Calculated properties

1. KLi2CeSb2 (P-3m1): r2SCAN+rVV10 shifted to the HSE06 gap refractive index at 589 nm (across c) 4.26, refractive index at 589 nm (along c) 4.27
2. triclinic C20H36Sn2 (#2): r2SCAN+rVV10 electrons per atom (filled shells, Sn 5s) 1.1, band centre from the valence band top (filled shells, Sn 5s) -7.91 eV, electrons per atom (filled shells, Sn 5p) 1.8, electrons per atom (filled shells, C 2p) 3.3, band centre from the valence band top (filled shells, C 2p) -5.67 eV, electrons per atom (filled shells, H 1s) 0.6
3. orthorhombic Ca2Au4Zn3 (#64): r²SCAN states at the Fermi level 0.31 per eV per atom
4. Y3SbO7 (Cmcm): r²SCAN bulk over shear modulus 1.78, longitudinal sound speed 7.21 km/s, transverse sound speed 4.09 km/s, mean sound speed 4.55 km/s, Debye temperature 573 K, minimum lattice thermal conductivity 1.5 W/(m K)
5. monoclinic ordered Rb0.5Li0.5OsO4 (#12): r²SCAN electron density of states mass 4.7 m_e, effective density of conduction states at 300 K 2.6e+20 per cm³, distance to the next conduction band of its spin 0.08 eV, hole mass 40 m_e, hole density of states mass 16 m_e, effective density of valence states at 300 K 1.6e+21 per cm³
6. cubic YbAg (#221): r²SCAN states at the Fermi level 1.02 per eV per atom
7. trigonal Rb3YbV2O8 (#164): r²SCAN computed least direct gap 1.05 eV, computed band gap with spin-orbit coupling 0.73 eV
8. hexagonal CePtSn (#189), 119Sn Mössbauer parameters: r²SCAN isomer shift against CaSnO3 or SnO2 (Sn) 1.80 mm/s, quadrupole splitting (Sn) -0.66 mm/s, field gradient Vzz (Sn) 8.01 ×10²¹ V/m², field gradient's asymmetry (Sn) 0.02